First-principles data

formula, space group, system, theory, remark, result, experiment
CmHf6TaO16, P1, -, DFT-r2SCAN, -, shear modulus G 74 GPa; modulus of elasticity in tension 197 GPa, -
NiHf(BO3)2, Pnn2, -, r2SCAN+U, -, calculated min. direct gap 4.18 eV; calculated energy gap including spin-orbit interaction 4.16 eV, -
LaSi2, P6/mmm, -, DFT-r2SCAN, -, formation enthalpy -0.67 eV per atom, LaSi2 (I41/amd): formation enthalpy -44.4 kcal/mol (298 K)
Hf4TiN4, I4/m, -, DFT-r2SCAN, the magnetic order is undecided, maximum local magnetic moment 0.30 μB; magnetisation μ_0M 0.00 T; abs((N_↑ − N_↓)/(N_↑ + N_↓)) at E_F 0.00 %; energy of the lowest non-ferromagnetic order relative to the ferromagnetic state 0.0 meV per magnetic atom, -
Au3GaAl8, Pm-3m, temperature: 1000, "PET-MAD, by classical dynamics at 300 K", -, "linear CTE at 300 K (MD, universal potential) 12.6 ppm/K", -
YInAl2O6, Pmn2_1, -, DFT-r2SCAN, -, magnetic moment per atom 0.00 μB/atom, -
Zn2O(CN2), P-4m2, -, DFT-r2SCAN, -, shear modulus G 20 GPa; modulus of elasticity in tension 57 GPa, -
LiLaYTiO5Cl, P4/nmm, -, r2SCAN+rVV10, -, volume per atom 13.8 Å³ per atom, -
GaAsO4(100), P-42_1m, -, DFT-r2SCAN, -, γ_surf 0.88 J m-2, -
AgAl5S8, F-43m, -, r2SCAN+rVV10, -, calculated energy gap 1.93 eV, -
La11Al12O35(001), Amm2, -, DFT-r2SCAN, -, γ_surf 1.62 J m-2, -
Ni8GaSi15, F-43m, -, DFT-r2SCAN, -, formation enthalpy -0.36 eV per atom, -
Nd28C2O41, P-1, -, DFT-r2SCAN, -, bulk modulus K 129 GPa, -
Li3InTe3, Cmc2_1, -, DFT-HSE06, -, calculated min. direct gap 2.55 eV; calculated energy gap including spin-orbit interaction 2.05 eV, -
CaPbZnGa2GeO8, Pc, -, DFT-r2SCAN, -, formation enthalpy -2.03 eV per atom, -
NbTeI3, P2/c, -, r2SCAN+rVV10, -, bulk modulus K 16 GPa, -
SrZnOS, P6_3mc, -, r2SCAN+rVV10, -, shear modulus G 34 GPa; modulus of elasticity in tension 89 GPa, -
Fe2VAl, F-43m, -, DFT-r2SCAN, -, magnetic moment per atom 0.80 μB/atom, -
AuI, Cmcm, -, HSE06+D3, -, formation enthalpy 0.06 eV per atom, "AuI (P42/ncm): formation enthalpy 0.2 kcal/mol, or 0.0043 eV/atom (298 K)"
KTi2Ta4Bi2, I4/mmm, -, DFT-r2SCAN, -, bulk modulus K 77 GPa, -
BaMn2Co4As4, I4/mmm, -, DFT-r2SCAN, -, volume per atom 16.6 Å³ per atom, -
Cu4TiS4, P-43m, -, DFT-HSE06, -, magnetic moment per atom 0.00 μB/atom, -
CdZnPBr, Pna2_1, -, r2SCAN+rVV10, -, bulk modulus K 40 GPa, -
Sn3As2Te2S4, R-3m, H interstitial defect (H_i), "r2SCAN+rVV10, against HSE06's band edges", -, "E_f(H_i⁺, E_F = E_VBM) 1.40 eV", -
HfS2, P-3m1, -, DFT-HSE06, -, calculated energy gap 2.07 eV, band gap 1.96 eV
TlPSeS2, Immm, -, r2SCAN+rVV10, -, formation enthalpy -0.36 eV per atom, -
(H3O)3Cd3(HCl)3I6ClF2, Cm, -, DFT-r2SCAN, -, shear modulus G 5 GPa; modulus of elasticity in tension 14 GPa, -
Ta5Ir31Pd4, P-6m2, -, DFT-r2SCAN, -, formation enthalpy -0.32 eV per atom, -
Mg2PtTi2O8, C2/m, -, DFT-HSE06, -, formation enthalpy -2.46 eV per atom, -
Be2Ga2Al4O11(001), C2/c, -, DFT-r2SCAN, -, γ_surf 1.70 J m-2, -
MgPd2Sb, I4/mmm, -, DFT-r2SCAN, -, magnetic moment per atom 0.00 μB/atom, -
CaGe, Pnma, -, DFT-r2SCAN, -, volume per atom 24.6 Å³ per atom, -